Calculated properties

A (111)-oriented surface of tetragonal ordered Hf₀.₅Ti₀.₅Al (I4/mmm, No. 139) was studied in r2SCAN meta-GGA, where its surface energy equals 1.93 J/m^2. Within HSE06 hybrid DFT, tetragonal SrPtSi₄O₁₀ (P4/ncc, No. 130) is found to have a theoretical Eg of 5.03 eV. Within G₀W₀@r2SCAN, before the exciton, tetragonal BiMgSbO₆ (P4₂nm, No. 102) is found to have a theoretical G₀W₀ quasiparticle gap (excitonic effects neglected) of 2.17 eV. Ce7Y2Pt2Pa2O24 (Cm) was studied in r2SCAN meta-GGA, where its heat of formation equals -3.44 eV per atom. Sc2Ti2N3 (R-3m) (no spin) was studied in r2SCAN meta-GGA, where its heat of formation equals -1.76 eV per atom. Within r2SCAN meta-GGA, a (103)-oriented surface of orthorhombic Ca₂CdO₃ (Fddd, No. 70) is found to have a surface energy of 0.77 J/m^2. Within r2SCAN meta-GGA, a (100)-oriented surface of orthorhombic BaNiP (Cmce, No. 64) (without spin polarization) is found to have an electron work function of 1.76 eV. Within r2SCAN meta-GGA, tetragonal Ta₂IrAl₃ (P4/mmm, No. 123) is found to have an average vacancy-set energy of 1.79 eV. Within GGA-PBEsol, orthorhombic ScTi₂O₄ (Cmmm, No. 65) is found to have a modulus of elasticity in shear of 106 GPa and a modulus of elasticity of 266 GPa. KSc3S4 (R-3m) was studied in r2SCAN+rVV10, where its theoretical density equals 3.15 g/cm3, its E_hull (compound itself excluded from the hull) equals 10 meV per atom, its energy of cohesion equals 5.33 eV per atom and its density of states at the Fermi energy equals 0.41 per eV per atom. Within r2SCAN meta-GGA, orthorhombic LuOs₂B₂ (Fddd, No. 70) is found to have an average volume per atom of 14.2 Å^3/atom. A (0001)-oriented surface of trigonal BeAl₂C₂ (P-3m1, No. 164) was studied in r2SCAN meta-GGA, where its surface energy equals 1.45 J/m^2. rhombohedral RbLi₃Sc₂Sb₂Te₂ (R3m, No. 160) was studied in r2SCAN+rVV10, where its net magnetic moment μ equals 0.00 μ_B/atom. Within r2SCAN, against HSE06's band edges, the point defect Kᵢ in orthorhombic SrYScO₄ (Pnma, No. 62) is found to have a defect donor level below the conduction band edge of 0.66 eV and a deepest defect level measured from the nearest band edge of 0.66 eV. monoclinic Pt₈GaAlGe₆ (Pm, No. 6) was studied in r2SCAN meta-GGA, where its average volume per atom equals 16.2 Å^3/atom. Within r2SCAN meta-GGA, Pb2Ta2O7 (C2) is found to have a heat of formation of -2.48 eV per atom. Ta2Os (I4/mmm) was studied in r2SCAN meta-GGA, where its average volume per atom equals 16.6 Å^3/atom. Within r2SCAN meta-GGA, tetragonal SrAl₄₇Si₁₆ (I4/mmm, No. 139) is found to have a theoretical density of 2.97 g/cm3, an E_hull (compound itself excluded from the hull) of 198 meV per atom, an energy of cohesion of 3.66 eV per atom and a density of states at the Fermi energy of 0.37 per eV per atom. Cs2Ni33Ge15 (P4/mmm) was studied in r2SCAN+rVV10, where its theoretical Eg equals 0.00 eV. Within r2SCAN+rVV10, triclinic NaH₂S₃ (P1, No. 1) is found to have a theoretical density of 1.74 g/cm3, an E_hull (compound itself excluded from the hull) of 34 meV per atom and an energy of cohesion of 2.92 eV per atom. Within r2SCAN+rVV10, hexagonal ordered GeTe₀.₅Se₀.₅ (P6₃mc, No. 186) is found to have a modulus of elasticity in shear of 22 GPa and a modulus of elasticity of 53 GPa. Rb2GdScO4 (P2/m) was studied in HSE06 hybrid DFT, where its theoretical Eg^dir equals 4.71 eV, its bandgap calculated with spin–orbit coupling (SOC) equals 4.63 eV, its theoretical density equals 5.60 g/cm3 and its E_hull (compound itself excluded from the hull) equals 40 meV per atom. orthorhombic LaPd₃Si₂ (Imma, No. 74) was studied in r2SCAN meta-GGA, where its average volume per atom equals 17.4 Å^3/atom. AlO(OH) (Pmn21) was studied in r2SCAN meta-GGA, where its theoretical density equals 3.54 g/cm3, its E_hull (compound itself excluded from the hull) equals 26 meV per atom and its energy of cohesion equals 5.37 eV per atom. Measurements on AlO(OH) (Pmn21) find a density of 3.533 g/cm³ (δ). Within r2SCAN meta-GGA, the point defect V_Cd⁰ in triclinic Ca₂Cd₁₅Al₂Si₆O₃₂ (P-1, No. 2) is found to have a total magnetic moment change ΔM upon vacancy formation of 1.97 μB. π-LuBO₃ was studied in an estimate of Ce³⁺'s light (r2SCAN+U ΔSCF and a learned potential's force constants), where its predicted Stokes shift ΔS of the Ce³⁺ activator equals 0.23 eV and its estimated FWHM of each of the two Ce³⁺ emission bands at room temperature equals 205 meV. Within G₀W₀@r2SCAN, before the exciton, monoclinic LiBaAl₃N₄ (Cm, No. 8) is found to have a theoretical G₀W₀ quasiparticle gap (excitonic effects neglected) of 3.61 eV. tetragonal PbHg₁₀Ge₄Te₂₀ (I-4, No. 82) was studied in r2SCAN meta-GGA, where its average volume per atom equals 34.1 Å^3/atom. Within r2SCAN meta-GGA, tetragonal Rb₂SnTe₅ (I4/mcm, No. 140) is found to have an electronic part of the relative permittivity at the r²SCAN level of 11.83. CaMgSi (Pnma) was studied in r2SCAN meta-GGA, where its modulus of elasticity in shear equals 44 GPa and its modulus of elasticity equals 104 GPa. CrMnB3 (Cmcm) was studied in r2SCAN meta-GGA, where its theoretical density equals 4.84 g/cm3, its energy of cohesion equals 5.12 eV per atom and its density of states at the Fermi energy equals 0.221 per eV per atom. Within r2SCAN meta-GGA, monoclinic Co₂OsGe₄Te₂ (P2₁/c, No. 14) is found to have a modulus of elasticity in shear of 73 GPa and a modulus of elasticity of 179 GPa.